LiNi4O5 in I4/m / r²SCAN / ρ 6.13 g/cm³ / energy above the convex hull of competing phases 29 meV per atom / crystal binding energy relative to isolated atoms 4.74 eV/atom / electronic density of states at the Fermi level N(EF) 0.29 per eV per atom
La2Pd2In in P4/mbm / r²SCAN / ρ 8.09 g/cm³ / energy above the convex hull of competing phases -27 meV per atom / crystal binding energy relative to isolated atoms 4.59 eV/atom / electronic density of states at the Fermi level N(EF) 0.62 per eV per atom
Rb2PbO2 in P-1 / r2SCAN+rVV10 / ρ 5.57 g/cm³ / energy above the convex hull of competing phases -13 meV per atom / crystal binding energy relative to isolated atoms 3.48 eV/atom
BaDy2NiO5 in Immm / r2SCAN+U / ρ 8.12 g/cm³ / energy above the convex hull of competing phases 5 meV per atom
IrBi2 in P21/c / r2SCAN+rVV10 / ρ 13.68 g/cm³ / energy above the convex hull of competing phases -14 meV per atom / crystal binding energy relative to isolated atoms 4.29 eV/atom / electronic density of states at the Fermi level N(EF) 0.07 per eV per atom
SrAgAs in P63/mmc / r²SCAN / ρ 6.02 g/cm³ / energy above the convex hull of competing phases -64 meV per atom
CaCu2In in Fm-3m / r²SCAN / ρ 6.40 g/cm³ / energy above the convex hull of competing phases 164 meV per atom / crystal binding energy relative to isolated atoms 3.21 eV/atom / electronic density of states at the Fermi level N(EF) 0.43 per eV per atom
Y4ZnTe3 in Pm-3m / r2SCAN+rVV10 / ρ 5.92 g/cm³ / energy above the convex hull of competing phases 85 meV per atom / crystal binding energy relative to isolated atoms 4.55 eV/atom / electronic density of states at the Fermi level N(EF) 0.49 per eV per atom
Sr4OF6 in P42/nmc / r²SCAN / ρ 4.13 g/cm³ / energy above the convex hull of competing phases 36 meV per atom / crystal binding energy relative to isolated atoms 5.37 eV/atom
Ir3S8 in R-3 / r2SCAN+rVV10 / ρ 7.62 g/cm³ / energy above the convex hull of competing phases -27 meV per atom / crystal binding energy relative to isolated atoms 4.77 eV/atom
ThMnAl in Imma / r2SCAN+rVV10 / ρ 8.41 g/cm³ / energy above the convex hull of competing phases -20 meV per atom / crystal binding energy relative to isolated atoms 4.80 eV/atom / electronic density of states at the Fermi level N(EF) 0.86 per eV per atom
ordered Mg0.5Cd0.25Zn0.25Se in I-42m / r2SCAN+rVV10 / ρ 4.39 g/cm³ / energy above the convex hull of competing phases 20 meV per atom / crystal binding energy relative to isolated atoms 3.29 eV/atom